DFT results

According to r2SCAN ΔSCF on r2SCAN+rVV10 geometries, a C atom (bonded to 2 H, N and C; C-N 1.50 Å, C-C 1.52 Å; one of 2 alike) of intact adsorbed SiH2(NEt2)2 on a-InGaZnO4 with OH coverage of 6.9 nm⁻² (adsorbate coverage of 0.43 per nm²) (remark: its lab check passed, but had no case like this; one small patch, and a learned potential made the glass; the surface is metastable, as it has a lower form; at best metastable, as a reacted form is lower; a bond of the surface opens) has a core-level C 1s binding energy (from the vacuum level of the adsorbate-free surface, calibrated to one measured line) of 290.32 eV.
According to RPBE ΔSCF on r2SCAN+rVV10 geometries, a C atom (in C10H9Co2O4; bonded to 3 H and C; one of 3 alike) of reacted dicobalt hexacarbonyl tert-butylacetylene (split into C10H9Co2O4 (on Ir), 2 × CO (on Ir) and H (on Ir)) on adsorbate-free Ir(111) (adsorbate coverage of 0.63 per nm²) (remark: its lab check passed, but had no case like this; other products may be lower; a charge-transfer final state, so the main line may lie higher) has a core-level C 1s binding energy (from the Fermi level, calibrated to one measured line) of 283.65 eV.
According to PBEsol ΔSCF on r2SCAN+rVV10 geometries, a C atom (in C12H30N3Ti; bonded to 2 H, N and C; one of 6 alike) of the adsorbed product of the step O-H* + Ti(NEt2)4 → O-Ti(NEt2)3* + HNEt2 on hydroxyl-covered anatase TiO2(001) with a terminal OH density of 4.7 × 10¹⁴ cm⁻² (adsorbate coverage of 0.78 per nm²) (remark: its lab check passed, but had no case like this; the real surface's full reconstruction is left out; the product may have lower forms) has a core-level C 1s binding energy (from the vacuum level of the adsorbate-free surface, calibrated to one measured line) of 290.65 eV.
At the r2SCAN ΔSCF on r2SCAN+rVV10 geometries level, a C atom (bonded to 2 H, C and Zn) of intact adsorbed ZnEt2 on bare NiSi (010) substrate (Pnma axes, b < a, c) (adsorbate coverage of 0.44 per nm²) (remark: its lab check passed, but had no case like this; the thin slab distorts; the surface is metastable, as it has a lower form; at best metastable, as a reacted form is lower) shows a core-level C 1s binding energy (from the Fermi level, calibrated to one measured line) of 283.12 eV.
According to PBEsol ΔSCF on r2SCAN+rVV10 geometries, a C atom (in C6H15O6Si; bonded to 2 H, O and C; one of 2 alike) of the adsorbed product of the step O-Si(OEt)3* + O3 → O-Si(OEt)2(OCHMe-OOOH)* (earlier: Si(OEt)4 binds at O-H and loses OEt as EtOH) on SiO2(101) (α-cristobalite, single SiOH: 4.9 nm⁻²) (adsorbate coverage of 0.61 per nm²) (remark: its lab check passed, but had no case like this; the product may have lower forms) has a core-level C 1s binding energy (from the vacuum level of the adsorbate-free surface, calibrated to one measured line) of 292.32 eV.
According to HSE06 ΔSCF on r2SCAN+rVV10 geometries, a C atom (in C4H10AlO; bonded to H, O and 2 C) of reacted AlMe2(OiPr) (split into C4H10AlO (on Cu and O) and CH3 (on O)) on clean Cu2O(111) (adsorbate coverage of 0.81 per nm²) (remark: its lab check passed, but had no case like this; another termination may be more stable; the surface is metastable, as it has a lower form; includes a rearrangement of the slab; other products may be lower) has a core-level C 1s binding energy (from the vacuum level of the adsorbate-free surface, calibrated to one measured line) of 291.92 eV.
According to PBEsol ΔSCF on r2SCAN+rVV10 geometries, a C atom (in C2H5; bonded to 2 H and C, and to 3 Ni of the surface) of the adsorbed product of the step ZnEt2 → ZnEt* + Et* on bare Ni(111) (coverage 1.20 per nm²) (remark: its lab check passed, but had no case like this; the product may have lower forms) has a core-level C 1s binding energy (from the Fermi level, calibrated to one measured line) of 284.16 eV.
According to HSE06 ΔSCF on r2SCAN+rVV10 geometries, a C atom (in C2H5; bonded to 3 H and C, and to Zr of the surface) of the adsorbed product of the step ZnEt* → Zn* + Et* (earlier: ZnEt2 dissociates at its bond to Et) on clean (-111) face of ZrO2 in the monoclinic phase (adsorbate coverage of 0.75 per nm²) (remark: its lab check passed, but had no case like this; the product may have lower forms) has a core-level C 1s binding energy (from the vacuum level of the adsorbate-free surface, calibrated to one measured line) of 289.56 eV.
According to PBEsol ΔSCF on r2SCAN+rVV10 geometries, a surface C atom (bonded to H and 3 Si; level with the adsorbate-free surface's top heavy atom) beside reacted H2S (split into SH (on Si) and H (on C)) on adsorbate-free 4H-SiC(11-20) surface (adsorbate coverage of 0.93 per nm²) (remark: its lab check passed, but had no case like this; other products may be lower) has a core-level C 1s binding energy (from the vacuum level of the adsorbate-free surface, calibrated to one measured line) of 288.74 eV and a core-level C 1s binding-energy shift (relative to the substrate's own line) of 0.64 eV.
At the PBEsol ΔSCF on r2SCAN+rVV10 geometries level, a C atom (in C2H6Si; bonded to 3 H and Si; one of 2 alike) of the adsorbed product of the step SiMe3* → SiMe2* + Me* (earlier: SiMe3(NMe2) dissociates at its bond to NMe2) on adsorbate-free Rh(111) (adsorbate coverage of 1.01 per nm²) (remark: its lab check passed, but had no case like this; the product may have lower forms) shows a core-level C 1s binding energy (from the Fermi level, calibrated to one measured line) of 283.61 eV.
At the PBEsol ΔSCF on r2SCAN+rVV10 geometries level, a C atom (in CH3Cd; bonded to 3 H and Cd) of reacted CdMe2 (split into CH3Cd (on Cu) and CH3 (on Cu)) on adsorbate-free Cu(111) (adsorbate coverage of 1.14 per nm²) (remark: its lab check passed, but had no case like this; other products may be lower; the hole is probably overscreened in this small cell; a charge-transfer final state, so the main line may lie higher) shows a core-level C 1s binding energy (from the Fermi level, calibrated to one measured line) of 283.23 eV.
At the r2SCAN ΔSCF on r2SCAN+rVV10 geometries level, a C atom (in C5O5W; bonded to O and W; C-O 1.15 Å, C-W 1.96 Å) of the adsorbed product of the step W(CO)6 → W(CO)5* + CO on hydroxylated (0001) surface of α-Al2O3 with a bridging OH density of 15.3 nm⁻² (adsorbate coverage of 0.73 per nm²) (remark: its lab check passed, but had no case like this; the product may have lower forms) shows a core-level C 1s binding energy (from the vacuum level of the adsorbate-free surface, calibrated to one measured line) of 290.71 eV.
According to PBEsol ΔSCF on r2SCAN+rVV10 geometries, a C atom (in C5H5; bonded to H and 2 C; C-C 1.39 to 1.43 Å; one of 2 alike) of reacted NiCp2 (split into C5H5Ni (on N) and C5H5 (on Ti)) on clean TiN(100) (adsorbate coverage of 0.86 per nm²) (remark: its lab check passed, but had no case like this; other products may be lower) has a core-level C 1s binding energy (from the Fermi level, calibrated to one measured line) of 283.88 eV.
At the HSE06 ΔSCF on r2SCAN+rVV10 geometries level, a C atom (in C5H13InNO; bonded to 2 H, C and In) of the adsorbed product of the step O-InMe(dmp)* + H2O → O-In(OH)(dmp)* + CH4 (earlier: InMe2(dmp) binds at O-H and loses Me as CH4; dmp = 3-dimethylaminopropyl) on hydroxylated (0001) surface of wurtzite ZnO with 5.6 bridging OH groups per nm² (adsorbate coverage of 0.92 per nm²) (remark: its lab check passed, but had no case like this; the slab has an unscreened polarization field; the slab's own field lowers the top's lines by roughly 0.2 eV against the substrate's; the product may have lower forms) shows a core-level C 1s binding energy (from the vacuum level of the adsorbate-free surface, calibrated to one measured line) of 287.42 eV.
At the HSE06 ΔSCF on r2SCAN+rVV10 geometries level, a C atom (in C2H6N; bonded to 3 H and N; one of 2 alike) of reacted Zr(NMe2)4 (split into C6H18FN3Zr (with F from the slab, with no bond to the surface) and C2H6N (on Si)) on (0001)-oriented β-Si3N4 with 6.0 F per nm² and 6.0 NH per nm² (adsorbate coverage of 0.67 per nm²) (remark: its lab check passed, but had no case like this; other products may be lower) shows a core-level C 1s binding energy (from the vacuum level of the adsorbate-free surface, calibrated to one measured line) of 290.84 eV.
At the PBEsol ΔSCF on r2SCAN+rVV10 geometries level, a C atom (bonded to 2 O and C) of intact adsorbed acetic acid on OH-terminated m-HfO2(001) (7.6 bridging OH nm⁻²) (adsorbate coverage of 0.95 per nm²) (remark: its lab check passed, but had no case like this; at best metastable, as a reacted form is lower; less sure, as electrons probably drifted into a level that the hole pulls down) shows a core-level C 1s binding energy (from the vacuum level of the adsorbate-free surface, calibrated to one measured line) of 294.38 eV.
At the r2SCAN ΔSCF on r2SCAN+rVV10 geometries level, a C atom (bonded to O and Co, and to N of the surface) of intact adsorbed CoCp(CO)2 on clean GaN(10-10) (adsorbate coverage of 1.01 per nm²) (remark: its lab check passed, but had no case like this; less sure, as electrons probably drifted into a level that the hole pulls down) shows a core-level C 1s binding energy (from the vacuum level of the adsorbate-free surface, calibrated to one measured line) of 291.92 eV.
According to r2SCAN ΔSCF on r2SCAN+rVV10 geometries, a C atom (in C4H10AlO; bonded to 3 H and C; 3.2 Å above the adsorbate-free surface's top heavy atom) of reacted AlMe2(OiPr) (split into C4H10AlO (on Ga and O) and CH3 (on Ga)) on adsorbate-free β-Ga2O3(010) (adsorbate coverage of 0.73 per nm²) (remark: its lab check passed, but had no case like this; the surface is metastable, as it has a lower form; other products may be lower) has a core-level C 1s binding energy (from the vacuum level of the adsorbate-free surface, calibrated to one measured line) of 289.95 eV.
At the PBEsol ΔSCF on r2SCAN+rVV10 geometries level, a C atom (in C2H5Zn; bonded to 3 H and C) of the adsorbed product of the step ZnEt2 → ZnEt* + Et* on clean InAs(110) (adsorbate coverage of 0.64 per nm²) (remark: its lab check passed, but had no case like this; the product may have lower forms) shows a core-level C 1s binding energy (from the vacuum level of the adsorbate-free surface, calibrated to one measured line) of 289.57 eV.
At the PBEsol ΔSCF on r2SCAN+rVV10 geometries level, a C atom (in C5H7CuO2; bonded to 3 H and C; one of 2 alike) of the adsorbed product of the step Si-H* + Cu(acac)2 → Si-Cu(acac)* + Hacac on hydrogen-passivated Si(100)-2×1 surface with a single H on every dimer atom (adsorbate coverage of 0.85 per nm²) (remark: its lab check passed, but had no case like this; the product may have lower forms) shows a core-level C 1s binding energy (from the vacuum level of the adsorbate-free surface, calibrated to one measured line) of 289.65 eV.
According to r2SCAN ΔSCF on r2SCAN+rVV10 geometries, a C atom (bonded to 3 H and C; one of 8 alike) of intact adsorbed Hf(NEt2)4 on 0.25 ML O(hcp)/Ru(0001)-(2×2) (adsorbate coverage of 0.57 per nm²) (remark: its lab check passed, but had no case like this; the hole is probably overscreened in this small cell; a charge-transfer final state, so the main line may lie higher) has a core-level C 1s binding energy (from the Fermi level, calibrated to one measured line) of 284.92 eV.
At the HSE06 ΔSCF on r2SCAN+rVV10 geometries level, a C atom (in CH3O; bonded to 3 H and O) of the adsorbed product of the step MeOH → OMe* + H* (MeOH dissociates at a bond to H) on clean GaAs(110) (adsorbate coverage of 0.74 per nm²) (remark: its lab check passed, but had no case like this; the product may have lower forms) shows a core-level C 1s binding energy (from the vacuum level of the adsorbate-free surface, calibrated to one measured line) of 290.40 eV.
According to RPBE ΔSCF on r2SCAN+rVV10 geometries, a C atom (bonded to O and Co, and to Ta of the surface; one of 4 alike) of intact adsorbed dicobalt hexacarbonyl tert-butylacetylene on clean (100) facet of the cubic polymorph of TaN (distorted structure) (adsorbate coverage of 0.65 per nm²) (remark: its lab check passed, but had no case like this; the thin slab distorts; the surface is metastable, as it has a lower form; a lower magnetic state wasn't used; partly dissociated, with a bond stretched by over 18%; the slab is probably too thin, so it may be 0.4 eV off) has a core-level C 1s binding energy (from the Fermi level, calibrated to one measured line) of 284.90 eV.
According to PBEsol ΔSCF on r2SCAN+rVV10 geometries, a C atom (bonded to H and 2 C) of intact adsorbed NiCp2 on bare RuAl(110) (coverage 1.00 per nm²) (remark: its lab check passed, but had no case like this; partly dissociated, with a bond stretched by over 18%) has a core-level C 1s binding energy (from the Fermi level, calibrated to one measured line) of 283.64 eV.
According to HSE06 ΔSCF on r2SCAN+rVV10 geometries, a C atom (in C6H18HfN3; bonded to 3 H and N; one of 6 alike) of the adsorbed product of the step Ge-H* + Hf(NMe2)4 → Ge-Hf(NMe2)3* + HNMe2 on Ge(111) slab with every first-layer Ge singly terminated by H (adsorbate coverage of 0.80 per nm²) (remark: its lab check passed, but had no case like this; the product may have lower forms) has a core-level C 1s binding energy (from the vacuum level of the adsorbate-free surface, calibrated to one measured line) of 290.78 eV.
At the PBEsol ΔSCF on r2SCAN+rVV10 geometries level, a C atom (in C5H5; bonded to H and 2 C; one of 3 alike) of reacted MgCp2 (turned into C10H10ClMg (with Cl from the slab, on Cl and Si)) on Cl/Si0.5Ge0.5(100)-(2×1) with two Cl per dimer, one on each atom (adsorbate coverage of 0.82 per nm²) (remark: its lab check passed, but had no case like this; one random arrangement of the alloy; other products may be lower; less sure, as electrons probably drifted into a level that the hole pulls down) shows a core-level C 1s binding energy (from the vacuum level of the adsorbate-free surface, calibrated to one measured line) of 289.67 eV.
According to r2SCAN ΔSCF on r2SCAN+rVV10 geometries, a C atom (bonded to H, 2 C and Ru, and to Mo of the surface) of intact adsorbed (2,4-dimethylpentadienyl)(ethylcyclopentadienyl)ruthenium on bare Mo(110) (coverage 0.89 per nm²) (remark: its lab check passed, but had no case like this; partly dissociated, with a bond stretched by over 18%) has a core-level C 1s binding energy (from the Fermi level, calibrated to one measured line) of 284.80 eV.
At the r2SCAN ΔSCF on r2SCAN+rVV10 geometries level, a C atom (bonded to 3 H and Si; one of 3 alike) of intact adsorbed SiMe3(NMe2) on clean In0.5Ga0.5As(110) (adsorbate coverage of 0.69 per nm²) (remark: its lab check passed, but had no case like this; the alloy is an ordered stand-in) shows a core-level C 1s binding energy (from the vacuum level of the adsorbate-free surface, calibrated to one measured line) of 289.46 eV.
At the PBEsol ΔSCF on r2SCAN+rVV10 geometries level, a C atom (bonded to H and 2 O, and to Ta of the surface) of intact adsorbed HCOOH on bare Ta(110) (coverage 0.81 per nm²) shows a core-level C 1s binding energy (from the Fermi level, calibrated to one measured line) of 287.06 eV.
At the r2SCAN ΔSCF on r2SCAN+rVV10 geometries level, a C atom (bonded to 3 H and C) of intact adsorbed BuNH2 on bare W(110) (coverage 0.88 per nm²) (remark: its lab check passed, but had no case like this; the hole is probably overscreened in this small cell) shows a core-level C 1s binding energy (from the Fermi level, calibrated to one measured line) of 284.86 eV.
At the PBEsol ΔSCF on r2SCAN+rVV10 geometries level, a C atom (bonded to 2 H and 2 C; one of 2 alike) of intact adsorbed (benzene)(1,3-cyclohexadiene)ruthenium on bare Co(0001) (coverage 1.19 per nm²) (remark: its lab check passed, but had no case like this; partly dissociated, with a bond stretched by over 18%; the hole is probably overscreened in this small cell; a charge-transfer final state, so the main line may lie higher) shows a core-level C 1s binding energy (from the Fermi level, calibrated to one measured line) of 284.85 eV.